Computed values

| crystal | space group | system | method | remark | result |
|---|---|---|---|---|---|
| alpha-gallium mononitride | - | nearest-neighbor Be<sub>Ga</sub>–B<sub>Ga</sub> pair, charge 0, Cs symmetry, local vibrational mode: the 6th highest of 11, in a phonon gap | r²SCAN | its lab check passed, but had no case like this | harmonic ¹⁴N → ¹⁵N isotope shift for an N atom 1.69 Å from the defect Be atom -5.1 1/cm |
| monoclinic hafnium(IV) oxide | - | nearest-neighbor Si<sub>Hf</sub>–Sc<sub>Hf</sub> pair, charge -2, C1 symmetry, local vibrational mode: the 2nd highest of 2, mainly a stretch of O-Si | r²SCAN | its lab check passed, but had no case like this; may lie within the host's longitudinal optical band | ²⁸Si→³⁰Si isotope shift of the harmonic frequency for the defect's Si atom -5.2 1/cm |
| diamond (carbon) | - | C<sub>i</sub> defect, charge +1, D2 but nearly D2d symmetry, local vibrational mode: the highest of 2, mainly a stretch of C-C | r²SCAN | - | change in harmonic wavenumber when the defect's carbon-12 atom is replaced by carbon-13 -36.4 1/cm; Δω<sub>harm</sub> (¹²C→¹³C, one C at 1.28 Å from defect C) -36.1 1/cm |
| 4H-carborundum | - | nearest-neighbor Mg<sub>Si</sub>–Ga<sub>Si</sub> pair, 4H polytype, charge -1, Cs symmetry, local vibrational mode: the 2nd highest of 3, mostly of atoms other than the defect's Mg, in a phonon gap | r²SCAN | its lab check passed, but had no case like this; the ground state's spin is unsure | harmonic wavenumber shift Δν̃ of the ²⁶Mg-labelled defect relative to the ²⁴Mg defect -0.9 1/cm; ¹²C→¹³C isotope shift of the harmonic frequency for one C atom 2.10 Å from the defect's Mg -16.0 1/cm |
| c-boron monoarsenide | - | nearest-neighbor H<sub>i</sub>–C<sub>As</sub> pair, charge 0, C3v symmetry, local vibrational mode: the 7th highest of 9, in a phonon gap | r²SCAN | its lab check passed, but had no case like this | change in harmonic wavenumber when the defect's carbon-12 atom is replaced by carbon-13 -2.6 1/cm |
| CuAu-type InGaAs<sub>2</sub> | - | nearest-neighbor H<sub>i</sub>–V<sub>In</sub> pair, In and Ga in alternate (001) planes (the real alloy is mostly random), charge -1, Cs symmetry, local vibrational mode: the 3rd highest of 3, a bend or wag of H across its bond to As | r²SCAN | a nearby empty level may soften the modes too much | Δω<sub>harm</sub> (H→D at the defect) -141.1 1/cm; harmonic H/D frequency ratio with the defect's H replaced by D 1.386 |
| hafnon (hafnium(IV) silicate) | - | nearest-neighbor Si<sub>Hf</sub>–B<sub>Si</sub> pair, charge -2, Cs symmetry, local vibrational mode: the 2nd highest of 3, mostly of atoms other than the defect's B, in a phonon gap | r²SCAN | its lab check passed, but had no case like this | Δω<sub>harm</sub> (¹¹B→¹⁰B at defect B) 0.6 1/cm |
| cubic Y2O3 | Ia-3 | Si on Y's site next to a vacancy of O, charge +1, C1 symmetry, local vibrational mode: the 2nd highest of 3 | r²SCAN | its lab check passed, but had no case like this | ²⁸Si→³⁰Si isotope shift of the harmonic frequency for the defect's Si atom -4.4 1/cm |
| 2H-WSe2 | P63/mmc | N on Se's site next to Re on W's site, 2H polytype, at the measured lattice, charge 0, Cs symmetry, local vibrational mode: the 2nd highest of 4 | r²SCAN | - | harmonic wavenumber shift Δν for ¹⁵N-for-¹⁴N substitution at the defect's nitrogen atom -18.7 1/cm |
| periclase (magnesium monoxide) | - | nearest-neighbor V<sub>O</sub>–B<sub>Mg</sub> pair, charge +2, Cs symmetry, local vibrational mode: the 2nd highest of 4 | r²SCAN | its lab check passed, but had no case like this | Δω<sub>harm</sub> (¹¹B→¹⁰B at defect B) 41.1 1/cm |
| cubic diindium trioxide | - | nearest-neighbor N<sub>O</sub>–N<sub>O</sub> pair, charge +2, C2 symmetry, local vibrational mode: the only one, mainly a stretch of N-N | r²SCAN | its lab check passed, but had no case like this | ¹⁴N → ¹⁵N isotope shift of the harmonic frequency with both defect N atoms substituted -46.0 1/cm |
| zinc-blende SiGe | F-43m, No. 216 | nearest-neighbor O<sub>i</sub>–O<sub>i</sub> pair, an ordered alloy, charge 0, Cs symmetry, local vibrational mode: the 3rd highest of 7, shared by the defect's O and O | r²SCAN | - | ¹⁶O → ¹⁸O isotope shift of the harmonic frequency (both defect O atoms substituted) -20.9 1/cm; change in harmonic wavenumber when one silicon-28 atom 1.61 Å from the defect's oxygen is replaced by silicon-30 -5.4 1/cm |